Computed values

initially unpassivated copper (111) surface with iodine adsorbed to an areal density of 6.1 atoms/nm², 0.66 nm² cell by rev-vdW-DF2//r²SCAN+rVV10 (remark: r2SCAN+rVV10 missed its lab check on level shifts) → φ 4.78 eV, Δφ vs. the unmodified surface -0.28 eV